Calculated properties

compound; case; theory; remark; result
α-cristobalite SiO2(101) surface with 4.9 single silanol groups per nm²; "O atom (in CH3O3Zn; bonded to O and Zn; accepting an H bond from O) of the adsorbed product of the step O-ZnMe* + O3 → O-Zn(OOOMe)* (earlier: ZnMe2 binds at O-H and loses Me as CH4), 0.61 nm⁻² coverage"; r2SCAN ΔSCF on r2SCAN+rVV10 geometries; "its lab check passed, but had no case like this; the product may have lower forms"; O 1s core-level shift excluding final-state screening, relative to the same line of the substrate 0.54 eV
MFM capacitor at V = 0 (film: Pca21 ZrO2 (001), both electrodes: Mo (110)); 8 cation planes thick, bcc Mo strained to fit the film, abrupt single-domain model, polarization counted from cubic fluorite, with 1 O removed for each outermost cation at its top interface, polarized toward the top interface, planes counted from the interface that the polarization points away from; r2SCAN+rVV10; not checked against measurements; "avg. cation Bader charge, cation plane no. 1 2.42 e; avg. cation Bader charge, cation plane no. 2 2.68 e; avg. cation Bader charge, cation plane no. 3 2.68 e; avg. cation Bader charge, cation plane no. 4 2.68 e; avg. cation Bader charge, cation plane no. 5 2.68 e; avg. cation Bader charge, cation plane no. 6 2.68 e"